| crystal | symmetry | lab value | functional | remark | formation energy [eV/atom] |
|---|---|---|---|---|---|
| BaInGaTe4 | P-42m | - | MACE-MPA-0 (machine-learned potential) | - | -0.8 |
| AuLaPbSeTe2 | Cmcm, No. 63 | - | WC | doubtful: it includes the strain energy of another functional's geometry | -0.8 |
| Be4TeSe3 | Amm2 | - | AM05 | doubtful: it includes the strain energy of another functional's geometry | -0.6 |
| HgSe (mercury selenide) | P42/mnm, No. 136 | HgSe (sphalerite, F-43m): formation enthalpy = -59.413 kJ/mol, or -0.30789 eV/atom (298 K) | PBEsol+D3(BJ) | - | -0.1 |
| GeSeSn3Te3 | Amm2, No. 38 | - | GGA-PBEsol | - | -0.3 |
| HfNbAs | P4/nmm | - | AM05 | doubtful: it includes the strain energy of another functional's geometry | -0.8 |
| NiPd5Ti2 | I4/mmm, No. 139 | - | GGA-PBEsol | - | -0.6 |
| TaW2Si6 | C222 | - | r²SCAN | - | -0.3 |
| AlAs2In3Sb2 | P3m1, No. 156 | - | mBEEF | - | -0.3 |
| AlLa2OSr | P4/mmm, No. 123 | - | GGA-PBEsol | - | -1.3 |
| PdAg | P-6m2 | - | MS2 | - | 0.0 |
| Al8BaSr3 | P3m1, No. 156 | - | r²SCAN | - | -0.2 |
| Se4SnTi | P2221, No. 17 | - | LAK | doubtful: it includes the strain energy of another functional's geometry | -0.7 |
| NRu2Zr | Cmmm, No. 65 | - | rMS-RPBEl | - | -0.1 |
| BaO12Sn4Sr3 | P4/mmm, No. 123 | - | GGA-PBEsol | - | -2.3 |
| Ba2O6PbPt2Sr | Cm, No. 8 | - | MACE-MPA-0 (machine-learned potential) | - | -1.8 |